First-principles data

Task: estimate the PET-OMat-S (machine-learned potential) result for full-Heusler Co2CrSi.
Answer: compression modulus 217 GPa

Q: What does BLYP give for Ti2W5 [Fmmm] (-1% uniaxial strain along [100])?
A: The average DOS within approximately ±0.2 eV of the Fermi level is 0.901 states/eV per atom, the strain-induced change in total energy is 1.505 meV per atom and the uniaxial stress (+ tensile, − compressive) is -2.821 GPa.

Q: What does r2SCAN meta-GGA give for tantalum vanadium molybdenum oxide (TaVMoO8) [Cm] (at p = 5 GPa)?
A: The harmonic average of the effective mass of holes over crystal directions is 2.121 m_e.

Q: What does DFT (PBEsol) give for sodium gold selenide (NaAuSe) [P4/nmm]?
A: The min. optical phonon freq. at Γ (imag. as negative) is -86.73 cm-1.

Task: estimate the PBE+D3(BJ) result for vanadium tin telluride (VSnTe4) [P3m1] (spins antiparallel between neighbouring (0001) planes).
Answer: net magnetic moment μ 0.00 Bohr magnetons per atom

Task: estimate the DFT (PBEsol) result for the Ni-Ru compound NiRu [R-3m] (+1.2% (0001) biaxial strain).
Answer: volume per atom 12.3 Å3/atom

Task: estimate the PBE+U result for barium strontium cobalt fluoride (BaSrCo2F8) [P2_1/m].
Answer: cell length a 7.859 Å, b-axis length 5.831 Å, cell parameter along the c axis 8.276 Å and β angle of the conventional unit cell 105.5 deg

Task: estimate the GW (G₀W₀@PBEsol) result for BiAsSeTe2 [R3m] (remark: doubtful: the step to a band edge, which was taken from another method's bands, may not hold here).
Answer: theoretical E_gap 0.00 eV